When an unsupported (111) nanosheet comprising 6 cationic layers of orthorhombic Pca21-ZrO2 (polar axis c, with 1 × (OH⁻ added on the positive face and H⁺ added on the negative face), doped with 1 La for Zr and 1 interstitial H per 46 Å² cell, dopants in the outermost cation layer at the polarization's negative face) is calculated with LDA on r2SCAN+rVV10 geometries (remark: not checked against measurements; sensitive to the arrangement of H), the ΔE_vac(doped) − ΔE_vac(undoped) with ΔE_vac taken as positive minus negative polar face is 0.97 eV.